{"formula": "ordered Ga₀.₅Al₀.₅N (11-20) surface", "sg": "No. 156", "case": "4.7 Å thick film", "xc": "vdW-DF", "remark": "doubtful: it includes the strain energy of another functional's geometry", "γ_surf [J/m^2]": 2.20}